We ran DFT-PBEsol on Li2Ga (space group Cmcm) (+2% uniaxial strain along [010]) and found that its computed band-gap energy is 0.00 eV. We ran DFT (LDA) on Ag2Au (space group Immm, no. 71) and found that its density of electronic states g(E) within roughly 0.2 eV on either side of the Fermi level is 0.273 states/eV per atom and its Fermi-surface average of v_F is 11.39 10⁵ m/s. We ran r2SCAN+D3(BJ) on zinc-blende GaAs (space group F-43m) (+2.25% shear strain between [110] and [001]) and found that its E_strained − E_unstrained is 2.131 meV/atom and its shear stress τ is 1.365 GPa. We ran SevenNet-l3i5 (machine-learned potential) on PbSnSeS (space group Pmm2, no. 25) (+3% isotropic strain within the (100) plane) and found that its E_strained − E_unstrained is 10.50 meV/atom and its average in-plane stress (tensile positive) is 1.919 GPa. When L12 TiNi3 (space group Pm-3m, no. 221) is calculated with SevenNet-0 (machine-learned potential), the longitudinal sound speed in the polycrystalline material is 5.956 km s⁻¹, the aggregate shear-wave velocity V_S is 2.734 km s⁻¹ and the Debye characteristic temperature from elastic data is 403.6 K. We ran rVV10 on Pt3SeS3Te2 (space group P3m1) and found that its density of electronic states g(E) within roughly 0.2 eV on either side of the Fermi level is 0.402 states/eV per atom. When CdZn2Te3 (space group Cmc2_1, no. 36) is calculated with DFT-r2SCAN, the lowest optical-branch frequency at the BZ center (negative for an imaginary mode) is 30.30 cm^-1, the mean κ_lat (T = 300 K) is 5.488 W/mK and the isotropic average of the lattice thermal conductivity tensor at room temperature in the absence of isotopic disorder is 5.605 W/mK. When SiGeBi2Se6 (space group P31m, no. 157) is calculated with HSE06+D3(BJ), the bulk elastic modulus is 33 GPa. When Ti3TaIn2 (space group P4/mmm, no. 123) (at 5 gigapascals) is calculated with DFT-HSE06, the lowest optical-branch frequency at the BZ center (negative for an imaginary mode) is 102.3 cm^-1. When strontium zinc oxide (space group Cmcm, no. 63) is calculated with DFT-r2SCAN, the lowest optical-branch frequency at the BZ center (negative for an imaginary mode) is 24.46 cm^-1, the ⟨ε_∞⟩ is 3.869 and the n_∞ (orientational average) is 1.967. When Sc3IrPt2 (space group C2/m) is calculated with DFT-HSE06, the volume is 17.3 Å³/atom. We ran PET-OMAD-S (machine-learned potential) on SrMgCu2Zn2 (space group P-3m1) and found that its VRH shear modulus G is 27.61 GPa, its polycrystalline Young's modulus (Hill) is 70.73 GPa, its C11 is 112.7 GPa, its C12 is 45.70 GPa, its C13 is 26.99 GPa and its C33 is 75.11 GPa. We ran DFT-r2SCAN on Ag2In2STe3 (space group C2, no. 5) (at 1.5 gigapascals) (remark: without LO-TO splitting) and found that its highest-frequency Γ mode without LO–TO splitting is 297 cm^-1. We ran DFT-PBEsol on Sn2GeSi (space group R3m) (-3% biaxial strain in the (0001) plane) and found that its volume is 26.5 Å³/atom. We ran DFT-r2SCAN on Ba4N2HI (space group R-3m, no. 166) and found that its mass density is 5.246 g/cm³, its mean nearest-neighbour (NN) spacing is 2.931 Å, its a-axis lattice constant is 4.116 Å, its c is 45.65 Å and its avg. NN distance at the I site (6 neighbors) is 3.640 Å. We ran WC on high-temperature tetragonal niobium oxide phosphate and found that its computed band-gap energy is 3.22 eV.